First-principles data

AlFe₂RuC in P4/mmm was studied in DFT (PBEsol), where its formation enthalpy equals -0.19 eV/atom.
NiCo₂Fe in I4̄m2 was studied in DFT-LDA, where its bulk modulus equals 246 GPa.
NbS₂ in Pa3̄ was studied in GFN1-xTB (tight binding), where its calculated band-gap energy equals 0.00 eV. In experiments on NbS2 (2H, P63/mmc), the band gap is 0 eV (a metal, no gap).
Ca₂Ba₂Sb₂Se in I4/mmm was studied in DFT (PBEsol), where its atomic volume equals 35.8 A^3/atom.
IrBaK₂O₅ in Immm was studied in r2SCAN meta-GGA, where its density of states within about 0.2 eV of the Fermi energy equals 0.678 states/eV per atom.
Within PBEsol+D3(BJ), BiMg₂KRbSb in Amm2 (remark: doubtful: it includes the strain energy of another functional's geometry) is found to have a formation enthalpy of -0.59 eV/atom.
NiCN₂ in Cmcm was studied in PBEsol+SOC, where its magnetization M equals 0.00 Bohr magnetons per atom.
NiMoNb₂ in Fm3̄m was studied in r2SCAN meta-GGA (remark: doubtful: the cells may be in different spin or electronic states, so their differences needn't come from the stated change), where its density of states within about 0.2 eV of the Fermi energy equals 1.172 states/eV per atom, its average vF equals 3.275 10⁵ m/s, its Hill-averaged shear modulus GH equals 61.35 GPa, its E_VRH equals 167.6 GPa, its single-crystal elastic constant C11 equals 269.1 GPa and its single-crystal elastic constant C12 equals 178.2 GPa.